Simulation summary

The neutral Va<sub>Ti</sub> defect (site 2 of 5) in Ti<sub>5</sub>Cu<sub>3</sub>Al<sub>2</sub> intermetallic [P3m1, trigonal] (40-atom simulation cell) was studied in hybrid DFT (HSE06), where its density of states within about 0.4 eV of the Fermi level equals 0.511 states/eV per atom.